Within r²SCAN, hexagonal SrYPt₂As₂ (P6₃/mmc, #194) (remark: metallic, and in good metals electrons carry most of the heat) is found to have an electron thermal conductivity k_e at room temperature (WF law) of 23 W m⁻¹ K⁻¹, a B/G ratio of 2.52, a longitudinal elastic wave velocity (v_l) of 4.05 km s⁻¹, a shear wave velocity of 2.06 km s⁻¹, an average sound velocity of 2.31 km s⁻¹, a θ_D of 246 K and a minimum lattice thermal conductivity of 0.58 W m⁻¹ K⁻¹.

tetragonal SrCa₂LaPt (P4/mmm, #123) was studied in r²SCAN, where its Fermi-level DOS projected onto Sr 4d orbitals (per eV per Sr atom) equals 0.67, its Fermi-level DOS projected onto Ca 3d orbitals (per eV per Ca atom) equals 0.30, its Fermi-level DOS projected onto La 5d orbitals (per eV per La atom) equals 0.78, its Fermi-level DOS projected onto La 4f orbitals (per eV per La atom) equals 0.087 and its Fermi-level DOS projected onto Pt 5d orbitals (per eV per Pt atom) equals 0.071.

trigonal ordered Sr₀.₅Ca₀.₅SO₄ (P3̄m1, #164) was studied in r²SCAN shifted to the HSE06 gap, where its E_onset (direct absorption, α = 1/μm) equals 7.52 eV, its calculated excess of the optical onset over the energy gap equals 0.37 eV, its E_onset (direct absorption, α = 10/μm) equals 8.86 eV, its α_dir(589 nm) equals 0.00 per μm and its photovoltaic efficiency limit of a 0.5 μm film from direct optical transitions equals 0.0 %.

Within r²SCAN+rVV10, triclinic C₁₂H₁₉N₅O₂ (P1̄, #2) is found to have a B/G ratio of 2.06, a longitudinal elastic wave velocity (v_l) of 4.26 km s⁻¹, a shear wave velocity of 2.31 km s⁻¹, an average sound velocity of 2.58 km s⁻¹, a θ_D of 388 K and a minimum lattice thermal conductivity of 1.3 W m⁻¹ K⁻¹.

tetragonal LaCu₂InSn (P4/nmm, #129) was studied in r²SCAN, where its plasma energy ħω_p equals 4.75 eV, its v_F,rms equals 6.61 ×10⁵ m/s, its figure of merit ρ_0λ equals 15.8 ×10⁻¹⁶ Ω m², its lowest Drude plasma frequency equals 4.09 eV, its maximum plasma energy ħω_p equals 5.05 eV and its figure of merit ρλ along the optimal transport axis equals 14.0 ×10⁻¹⁶ Ω m².

Within r²SCAN+rVV10, RbGeH (P21/m) is found to have a hull distance of 4 meV atom⁻¹, a cohesive energy of the solid of 2.64 eV atom⁻¹ and a ρ_calc of 3.58 g cm⁻³.

Within r²SCAN, monoclinic Y₄AsPSe₂ (P2/m, #10) is found to have a 400–700 nm absorption cross section per volume of a sphere in water in the small-particle limit of 8.6 μm²/μm³ and a 700–1350 nm absorption cross section per volume of a sphere in water in the small-particle limit of 26 μm²/μm³.

Within r²SCAN shifted to the HSE06 gap, orthorhombic CuOsF₇ (Imma, #74) is found to have a refractive index n_a at 589 nm of 1.66, an index of refraction along b at a wavelength of 589 nm of 1.66 and a refractive index for 589 nm light polarised parallel to the c-axis of 1.64.

Within r²SCAN, trigonal Y₆MnSn₂S₁₄ (P3, #143) is found to have a magnetization M of 0.00 Bohr magnetons per atom.

Within r²SCAN, tetragonal ZrFe₂P₂ (I4/mmm, #139) is found to have a Bader partial charge averaged over Zr sites of 1.73 e, a Bader partial charge averaged over Fe sites of 0.01 e and a Bader partial charge averaged over P sites of -0.88 e.

Within r²SCAN+rVV10, triclinic C₁₁H₁₇FN₈O₃ (P1̄, #2) is found to have a ΔE_f of -0.35 eV atom⁻¹.

Within r²SCAN, La5ScAg4 (P4/mmm) is found to have a worst-axis ρ_0λ of 37.1 ×10⁻¹⁶ Ω m².